First-principles data

At the r2SCAN on HSE06 geometries level, the cadmium-cadmium pair (Cd_Ga–Cd_Ga) in GaN (defect charge +1, electron spin 3/2, point symmetry ~C1) shows a sum of Cd atomic spin populations of 0.12 electrons, a sum of Ga atomic spin populations of -0.09 electrons and a sum of N atomic spin populations of 2.97 electrons.